Compound & Space group & System & Theory & Remark & Formation energy [eV] \\
\hline
zinc titanium niobium oxide (ZnTiNb$_2$O$_8$) & P2 & neutral vacant O site (VO) (site 2 of 4), pure-element reservoirs, 24-atom supercell & HSE06 & doubtful: it includes the strain energy of another functional's geometry & 5.24 \\
YScAs$_2$O$_8$ & I$\bar{4}$m2 & neutral vacant O site (VO) (site 2 of 2), pure-element reservoirs, 48-atom supercell & HSE06 & - & 2.56 \\
scandium gallium aluminum nitride (ScGaAlN$_3$) & P6$_3$mc & neutral Sc on the Ga site (ScGa), pure-element reservoirs, 36-atom supercell & rVV10 & doubtful: it includes the strain energy of another functional's geometry & -2.33 \\
Sc4Hf3ZrN8 & R-3m & neutral Sc vacancy (site 2 of 2), 32-atom cell, from the pure elements & PBEsol & - & 4.43 \\
zirconium palladium silicide (ZrPd$_2$Si$_2$) & I4/mmm & neutral vacant Si site (VSi), pure-element reservoirs, 25-atom supercell & MS-PBEl & doubtful: it includes the strain energy of another functional's geometry & 2.11 \\
Hg$_5$O$_4$Br$_2$ & Ibam & neutral Br on the Hg site (BrHg) (site 3 of 3), pure-element reservoirs, 44-atom supercell & MACE-MPA-0 (machine-learned potential) & - & 1.33 \\
nickel germanide (Ni$_5$Ge$_2$) & Cccm & neutral vacant Ge site (VGe), nickel-rich, 28 atoms/cell & HSE06 & doubtful: it includes the strain energy of another functional's geometry & 2.19 \\
CuGaSi$_2$O$_6$ & R3 & neutral Cu on the Ga site (CuGa), pure-element reservoirs, 40-atom supercell & r2SCAN+rVV10 & doubtful: it includes the strain energy of another functional's geometry & 1.56 \\